First-principles data

* trigonal Co8Ir15Zn9 (P3m1): r2SCAN meta-GGA mass density 15.38 g/cm³, decomposition energy (negative if stable) 46 meV per atom, D(EF) 0.56 per eV per atom
* tetragonal B2Cu4Li3Ni (P4/mbm): a learned potential, on a structure that the potential relaxed and DFT didn't equilibrium volume V0 from ML force field relaxation only (no DFT relaxation) 10.97 A^3/atom, MLIP formation energy (MLIP-relaxed structure, no DFT relaxation) 0.064 eV per atom, MLIP energy above competing phases (MLIP-relaxed structure, no DFT relaxation) 201 meV per atom